Calculated properties

- cubic GaNb₃ in Pm-3m, no. 221: DFT-r2SCAN ΔEf -0.18 eV atom⁻¹
- tetragonal CoMn₂Pd in P4/mmm, no. 123: DFT (LDA) ΔEf 0.18 eV atom⁻¹
- rhombohedral Au₄Li in R-3m, no. 166: DFT-PBE ΔEf -0.20 eV atom⁻¹
- YbScSi2 in Amm2: DFT-PBE (remark: doubtful) ΔEf -0.62 eV atom⁻¹